formula  theory  total magnetic moment per atom [μB per atom]
alpha-NiS  DFT-r2SCAN  0.00